Computed values

(100) Al<sub>3</sub>ZnPt<sub>4</sub> surface (I4/mmm), 10.0-Å-thick slab by sX-LDA (remark: doubtful) -> DOS within ~0.2 eV of E<sub>F</sub> 0.297 states/eV per atom
(101) ordered Ta<sub>0.2</sub>Nb<sub>0.8</sub>Ru surface (P4/m), 11.2-Å-thick slab by HISS -> DOS within ~0.2 eV of E<sub>F</sub> 0.422 states/eV per atom
La3RhAl3Sn2 (P-62m), (10-10) surface, 19.3 Å film by r²SCAN -> DOS within ~0.2 eV of E<sub>F</sub> 0.454 states/eV per atom
Pt2PdIn4, (10-11) film, about 7 Å thick (on the ordered crystal's own axes), with Mg for the outermost In by TM (remark: doubtful) -> DOS within ~0.2 eV of E<sub>F</sub> 0.419 states/eV per atom
BiPd<sub>4</sub>Pt, (010)-oriented film, approximately 8 Å thick, indexed in the unit cell of the ordered structure by HSE12 -> DOS within ~0.2 eV of E<sub>F</sub> 0.357 states/eV per atom
Mg5In2Sn2 (C2/m), (001) surface, 6.2 Å film by r2SCAN+SOC (remark: doubtful) -> DOS within ~0.2 eV of E<sub>F</sub> 0.408 states/eV per atom
PtRh<sub>4</sub>Ti<sub>5</sub> (P4/mmm) by OFR2 -> DOS within ~0.2 eV of E<sub>F</sub> 1.121 states/eV per atom
Cu2Sb2Se5 (C2/m), sheet, 2 layers by PBEsol+D3(BJ) -> DOS within ~0.2 eV of E<sub>F</sub> 0.553 states/eV per atom
(110) GaIrGe<sub>2</sub> surface (Cmcm), 10.7-Å-thick slab by BLYP -> DOS within ~0.2 eV of E<sub>F</sub> 0.302 states/eV per atom
Fe, (0001)-oriented film, ca. 8 Å thick, outermost iron exchanged for silver by LDA+SOC -> DOS within ~0.2 eV of E<sub>F</sub> 0.924 states/eV per atom, maximum site-projected spin moment 0.505 μ_B, maximum absolute m<sub>orb</sub> over all atomic sites 0.017 μ_B
(100) TaTi<sub>3</sub> surface (Imm2), 4.2-Å-thick slab by r²SCAN -> DOS within ~0.2 eV of E<sub>F</sub> 1.216 states/eV per atom
SnNbY (P4/nmm) by GGA-PBEsol -> DOS within ~0.2 eV of E<sub>F</sub> 1.085 states/eV per atom
InSb<sub>2</sub>Se (R3m), 2D slab, 2-layer stack by HSEsol -> DOS within ~0.2 eV of E<sub>F</sub> 0.328 states/eV per atom
(100) In<sub>2</sub>Ir<sub>2</sub>La surface (I4/mmm), 4.3-Å-thick slab by vdW-DF-cx -> DOS within ~0.2 eV of E<sub>F</sub> 0.535 states/eV per atom
Ba2In3Bi2 (C2/m), (100) surface, 5.8 Å film by optB88-vdW -> DOS within ~0.2 eV of E<sub>F</sub> 0.366 states/eV per atom
(0001) AuCo<sub>2</sub>Sc<sub>4</sub> surface (R-3m), 14.2-Å-thick slab by WC -> DOS within ~0.2 eV of E<sub>F</sub> 0.682 states/eV per atom
CaMg2Cu4, (100) film, about 8 Å thick (on the ordered crystal's own axes), with Au for the outermost Cu by GGA-PBEsol (remark: doubtful) -> DOS within ~0.2 eV of E<sub>F</sub> 0.326 states/eV per atom
(100) Ga<sub>2</sub>Rh<sub>2</sub>Y surface (P4/nmm), 6.3-Å-thick slab by r2SCAN+SOC -> DOS within ~0.2 eV of E<sub>F</sub> 0.444 states/eV per atom
RhIrW<sub>2</sub>, (110)-oriented film, ca. 8 Å thick, outermost rhodium exchanged for cobalt by HSE -> DOS within ~0.2 eV of E<sub>F</sub> 0.495 states/eV per atom, degree of spin polarisation around E<sub>F</sub> -1.63 %
Zr3C, (11-20) film, about 8 Å thick by vdW-DF3-opt2 -> DOS within ~0.2 eV of E<sub>F</sub> 1.034 states/eV per atom
Hf<sub>3</sub>Si<sub>2</sub> (P4/mbm) by r²SCAN -> DOS within ~0.2 eV of E<sub>F</sub> 0.625 states/eV per atom
HfTiVSe6 (Cm) by r2SCAN+D3(BJ) -> DOS within ~0.2 eV of E<sub>F</sub> 0.390 states/eV per atom, degree of spin polarisation around E<sub>F</sub> 61.35 %, maximum site-projected spin moment 1.464 μ_B
Nb<sub>2</sub>TiSnS<sub>8</sub> (Cm), 2D slab, 2-layer stack by HSE12 -> DOS within ~0.2 eV of E<sub>F</sub> 0.221 states/eV per atom
Ti2V3C4 (C2/m), (001) surface, 6.3 Å film by HISS -> DOS within ~0.2 eV of E<sub>F</sub> 0.402 states/eV per atom
(001) In<sub>6</sub>Pt<sub>4</sub>Ba surface (I-42m), 5.0-Å-thick slab by optB88-vdW -> DOS within ~0.2 eV of E<sub>F</sub> 0.659 states/eV per atom
(001) MoTi<sub>2</sub> surface (I4/mmm), 9.4-Å-thick slab by HSE -> DOS within ~0.2 eV of E<sub>F</sub> 1.085 states/eV per atom
(311) Ag surface, 4.9-Å-thick slab by r2SCAN+SOC -> DOS within ~0.2 eV of E<sub>F</sub> 0.261 states/eV per atom
MgCu2Zn4 (R-3m), (10-11) surface, 10.8 Å film by GGA-PBEsol (remark: doubtful: the cells may differ in a second way, such as a distortion that only some of them made, so their differences needn't come from the stated change) -> DOS within ~0.2 eV of E<sub>F</sub> 0.301 states/eV per atom
(100) Co<sub>2</sub>SrGeN surface (Cmcm), 7.8-Å-thick slab by GGA-PBEsol -> DOS within ~0.2 eV of E<sub>F</sub> 0.799 states/eV per atom
(101) GaAuZr<sub>4</sub> surface (P4/mcc), 4.2-Å-thick slab by r2SCAN+SOC -> DOS within ~0.2 eV of E<sub>F</sub> 1.194 states/eV per atom
(100) Al<sub>2</sub>Cu<sub>2</sub>Ca surface (I4/mmm), 6.2-Å-thick slab by GGA-PBEsol (remark: doubtful) -> DOS within ~0.2 eV of E<sub>F</sub> 0.578 states/eV per atom
Ir-Pd-Ni compound Ir2PdNi (R-3m) by r²SCAN -> DOS within ~0.2 eV of E<sub>F</sub> 1.155 states/eV per atom, Fermi-surface average of v<sub>F</sub> 4.064 10⁵ m/s